Calculated properties

We ran PBE0-D3(BJ)//ωB97X-D3(BJ) on the abstraction Ta(CH3O)5(g) + H(g) → Ta(CH3O)4(HCHO)(g) + H2(g) (remark: the same calculation in ωB97M-V missed its lab check on transition metals' reaction enthalpies) and found that its molar reaction enthalpy Δ_rH at T = 298 K is -39.8 kJ/mol.
We ran r2SCAN-D4//ωB97X-D3(BJ) on the gas-phase reaction CoCp2 + SiF(OSiH3)3 → CoCpF + Si(OSiH3)3(cyclo[CHCHCHCHCH]) (second reactant: a molecular model of a fluoride; surface modeled: silica) (remark: not checked against measurements) and found that its molar reaction enthalpy Δ_rH at T = 298 K is 223.7 kJ/mol.
When the exchange reaction TaF5(g) + SiCl(CH3)3(g) → TaClF4(g) + SiF(CH3)3(g) is calculated with PW6B95-D3(BJ)//ωB97X-D3(BJ) (remark: not checked against measurements), the molar reaction enthalpy Δ_rH at T = 298 K is -11.9 kJ/mol.
We ran PW6B95-D3(BJ)//ωB97X-D3(BJ) on the gas-phase protolysis Pt(MeCp)(CH3)2F + HF → Pt(MeCp)(CH3)F2 + CH4 (remark: the same calculation in ωB97M-V missed its lab check on transition metals' reaction enthalpies) and found that its molar reaction enthalpy Δ_rH at T = 298 K is 16.8 kJ/mol.
When the gas-phase ligand exchange TiH3F + BH3 → TiH4 + BH2F is calculated with ωB97M-V//ωB97X-D3(BJ) (remark: not checked against measurements), the molar reaction enthalpy Δ_rH at T = 298 K is 93.4 kJ/mol, the reaction free energy ΔG at 100 °C and 1 bar is 93.1 kJ/mol, the reaction free energy ΔG at 200 °C and 1 bar is 93.1 kJ/mol, the reaction free energy ΔG at 300 °C and 1 bar is 93.1 kJ/mol and the reaction free energy ΔG at 400 °C and 1 bar is 93.1 kJ/mol.
We ran PW6B95-D3(BJ)//ωB97X-D3(BJ) on the gas-phase ligand exchange SnCl2 + Al(N(CH3)2)3 → Sn(N(CH3)2)Cl + Al(N(CH3)2)2Cl (remark: not checked against measurements) and found that its molar reaction enthalpy Δ_rH at T = 298 K is -6.6 kJ/mol.
We ran PBE0-D3(BJ)//ωB97X-D3(BJ) on the gas-phase abstraction MoH2(EtCp)2 + CH3 → MoH(EtCp)2 + CH4 (remark: the same calculation in ωB97M-V missed its lab check on transition metals' reaction enthalpies) and found that its molar reaction enthalpy Δ_rH at T = 298 K is -155.6 kJ/mol.
When the gas-phase ligand exchange ScCp3 + AlCl3 → ScCp2Cl + AlCpCl2 is calculated with r2SCAN-D4//ωB97X-D3(BJ) (remark: not checked against measurements), the molar reaction enthalpy Δ_rH at T = 298 K is -45.5 kJ/mol.